Simulation summary

compound & symmetry & case & theory & result \\
\hline
zirconium cobalt phosphide (ZrCo$_{2}$P$_{2}$) & I4/mmm, #139 & - & PBEsol+SOC & density of states within about 0.2 eV of the Fermi energy 0.484 states/eV per atom; largest atomic spin magnetic moment 0.499 Bohr magnetons; max. abs. orbital moment on a single atom 0.019 Bohr magnetons \\
scandium gallium silicide (Sc$_{2}$GaSi$_{2}$) & P4/mbm, #127 & - & DFT-r2SCAN & density of states within about 0.2 eV of the Fermi energy 0.314 states/eV per atom \\
In$_{2}$Ga$_{2}$NSb$_{3}$ & P3m1, #156 & - & DFT-r2SCAN & density of states within about 0.2 eV of the Fermi energy 0.240 states/eV per atom \\
Ta2Nb7 & C2/m & +2% biaxial strain in the (100) plane & DFT-HSE06 & density of states within about 0.2 eV of the Fermi energy 1.092 states/eV per atom; average in-plane stress (tensile positive) 0.570 GPa \\
lutetium tin carbide (Lu$_{3}$SnC) & Pm-3m, #221 & on the lattice of Sc3SnC & optB88-vdW & density of states within about 0.2 eV of the Fermi energy 0.344 states/eV per atom \\
Zr$_{5}$CN$_{4}$ & P-6m2, #187 & - & DFT-r2SCAN & density of states within about 0.2 eV of the Fermi energy 0.574 states/eV per atom \\
barium titanium arsenide (BaTiAs$_{2}$) & P6$_{3}$/mmc, #194 & +3.6% biaxial strain in the (0001) plane, other dimensions held & DFT-r2SCAN & density of states within about 0.2 eV of the Fermi energy 0.265 states/eV per atom; E(ε) − E(0) 26.55 meV/atom; average in-plane stress (tensile positive) 4.445 GPa \\
ScLaZnIn & F-43m & - & DFT-PBEsol & density of states within about 0.2 eV of the Fermi energy 0.908 states/eV per atom; mean Fermi velocity ⟨v$_{F}$⟩ 2.728 10⁵ m/s; Hill shear modulus 29.25 GPa; Young's modulus E in the Hill approximation 76.10 GPa; single-crystal elastic constant C11 83.50 GPa; single-crystal elastic constant C12 53.76 GPa \\
intermetallic TaPd$_{2}$Al & P4/mmm, #123 & -1% biaxial strain in the (001) plane & MS2 & density of states within about 0.2 eV of the Fermi energy 0.626 states/eV per atom; mean Fermi velocity ⟨v$_{F}$⟩ 5.019 10⁵ m/s \\
francium palladium selenide (FrPdSe$_{2}$) & Cmcm, #63 & - & DFT-HSE06 & density of states within about 0.2 eV of the Fermi energy 0.757 states/eV per atom \\
intermetallic SrZn$_{2}$InGa & I4mm, #107 & - & DFT-PBEsol & density of states within about 0.2 eV of the Fermi energy 0.342 states/eV per atom; Hill shear modulus 25.06 GPa; Young's modulus E in the Hill approximation 65.23 GPa; single-crystal elastic constant C11 104.3 GPa; single-crystal elastic constant C12 16.24 GPa; single-crystal elastic constant C13 40.94 GPa \\
intermetallic HfTaZnGa & I-4m2, #119 & - & DFT-PBEsol & density of states within about 0.2 eV of the Fermi energy 0.552 states/eV per atom; mean Fermi velocity ⟨v$_{F}$⟩ 4.779 10⁵ m/s; Hill shear modulus 67.61 GPa; Young's modulus E in the Hill approximation 176.0 GPa; single-crystal elastic constant C11 199.1 GPa; single-crystal elastic constant C12 141.7 GPa \\